DFT results

Calculations on ordered Y2HfAs0.5P2.5 (C2/m, no. 12) with PBEsol yield a cell volume per atom of 20 Å3/atom.
With r²SCAN+D3(BJ), we obtain for a (100)-oriented intermetallic SrPdZnSn2 surface (P4/nmm, no. 129) (4.5 Å film) a workfunction of 3.9 eV.
Calculations on a neutral B self-interstitial (B_i) in titanium boride (Ti2B3) (Cmcm, no. 63) (50-atom cell, B-rich) with PET-OMat-S (machine-learned potential) yield a formation energy of 2.6 eV.
With HSE06, we obtain for a (11-20) slab of zinc bismuth oxide (ZnBi2O6) (P-31m, no. 162) (8.2 Å film) a γ_surf of 0.9 J m-2.
Calculations on neutral antisite Ga on the In sublattice (Ga_In) (site 2 of 3) in In2GaPAs2 (P1, no. 1) (36-atom cell, from the pure elements) with r2SCAN yield a formation energy of 0.0 eV.
With PET-OMat-S (machine-learned potential), we obtain for a (110) slab of cesium nickel sulfide (Cs2Ni3S4) (Fmmm, no. 69) (7.6 Å film) a γ_surf of 0.7 J m-2.
Calculations on a (100)-oriented ordered In0.6Al0.4P0.2As0.8 surface (Imm2, no. 44) (4.1 Å film) with r2SCAN yield an IP of 5.5 eV.
Calculations on Cs2Na2Tl2BiSb (Pm, no. 6) with HSE06 (remark: doubtful: the result may have an error that comes from the set-up or the analysis) yield a conduction-band effective mass of 0.29 m₀.
Calculations on P substituting for Zn in Cu2ZnSnS4 (I-4) (1 in 4) with r2SCAN yield a cell parameter a of 5.402 Å, a c-axis length of 11.03 Å, an avg. dopant–NN distance (4 neighbors) of 2.460 Å and a relative change in volume per atom of 1.358 %.
With HSE06, we obtain for CsKRb2Ca4As4 (I4mm) a median photon energy of the optical transitions of 4.625 eV and an alloy formation enthalpy from the P4mm parent compounds CsRbCa2As2 and KRbCa2As2 of 0.985 meV atom⁻¹.
Calculations on a (010) slab of niobium cobalt phosphide (NbCoP) (Pnma, no. 62) (5.4 Å film) with r²SCAN+rVV10 yield a γ_surf of 3.0 J m-2.
Calculations on intermetallic Li5CaZn5Sn (Cm, no. 8) with PET-MAD-S 1.6 (machine-learned potential) yield an enthalpy of formation of -0.2 eV atom⁻¹.
With LDA, we obtain for a (0001) slab of iron zirconium germanide (Fe6ZrGe4) (R-3m, no. 166) (6.6 Å film) (remark: not the ground state) a magnetic moment of 1.4 μB/atom.
With r²SCAN+rVV10, we obtain for Ru on the Rh site (Ru_Rh) in RhAsS (Pca21, no. 29) (1 in 8) (remark: doubtful: it includes the strain energy of another functional's geometry) a substitution energy of 1.2 eV.
Calculations on Pb on the As site (Pb_As) in Ca2AlGeAs (P-1, no. 2) (1 in 6) with LDA (remark: doubtful: it includes the strain energy of another functional's geometry) yield a substitution energy of 2.3 eV.
Calculations on a (110)-oriented intermetallic HfZrMoIr surface (F-43m, no. 216) (9.2 Å film) with r2SCAN yield a γ_surf of 2.4 J m-2.